Simulation summary

crystal, symmetry, case, functional, remark, electron affinity [eV]
strontium tungstate, No. 36, "(110)-oriented surface, 11.2 Å slab", optB88-vdW, "doubtful: the cells may differ in a second way, such as a distortion that only some of them made, so their differences needn't come from the stated change", 3.08
In2Ga2S3Te3, -, nanosheet, SCAN+rVV10, doubtful, 4.80
Rb2K2BeAs2, -, "slab model of the (11-20) surface, ~8 Å thick, indexed on the ordered crystal's axes, outermost Be replaced by Mg", SOGGA, -, 2.59
K2UO4, I4/mmm, "(001) surface, 19.8 Å film", r2SCAN meta-GGA, -, 1.99
BaMg2S3, No. 71, "(010)-oriented surface, 12.9 Å slab", DFT (PBEsol), -, 3.08
Mg2Ga2S2Se3, No. 164, "nanosheet, 1L", TM, -, 3.73
LuYO4, -, "slab model of the (010) surface, ~7 Å thick, indexed on the ordered crystal's axes, outermost Lu replaced by Dy", HSE06 hybrid DFT, -, 1.12
thallous oxide, No. 166, "nanosheet, 1L", r²SCAN+rVV10, -, 3.79
LiBa2CuP2, P-6m2, "(11-20) surface, 8.6 Å film", r²SCAN+D3(BJ), -, 1.80
Mg3Hg2Se5, No. 119, "(100)-oriented surface, 8.5 Å slab", DFT (PBEsol), -, 4.42
Cs2SCl4Br2, No. 139, "(100)-oriented surface, 11.1 Å slab", r²SCAN+D3(BJ)+SOC, -, 4.49
InGa3N2Sb2, No. 8, "(010)-oriented surface, 3.8 Å slab", HSE06 hybrid DFT, -, 3.01
Ba2CdBi2, Cmc21, "(100) surface, 7.5 Å film", HSE06 hybrid DFT, -, 3.14
Hf2CN4, No. 164, "(11-20)-oriented surface, 8.8 Å slab", LAK, -, 2.97
BaAgInP2, No. 12, "(001)-oriented surface, 9.1 Å slab", r2SCAN meta-GGA, -, 2.31
MgSiPAs, -, "slab model of the (010) surface, approximately 8 Å in thickness, {110}-oriented in the parent tetragonal frame, antimony in place of the outermost arsenic", mBEEF, -, 4.35
MgCd2SSe2, No. 36, "(010)-oriented surface, 3.6 Å slab", HISS, -, 3.13
RbNbCl6, R-3m, "(11-20) surface, 9.6 Å film", HSE06 hybrid DFT, -, 4.86
barium metaniobate, No. 55, "(100)-oriented surface, 12.1 Å slab", HSEsol, -, 3.17
MgPb2SnSe4, No. 12, "(010)-oriented surface, 8.3 Å slab", HSE06 hybrid DFT, -, 3.19
CaCuBi, F-43m, "(110) surface, 4.7 Å film", SOGGA, -, 2.82
AgGaOS, P21/c, "(110) surface, 9.2 Å film", DFT-LDA, -, 4.65
ZnPbF6, R-3, "(10-10) surface, 7.6 Å film", r²SCAN+rVV10, -, 7.60
Al3As2Sb, No. 186, "(10-10)-oriented surface, 10.7 Å slab", DFT-LDA, -, 3.99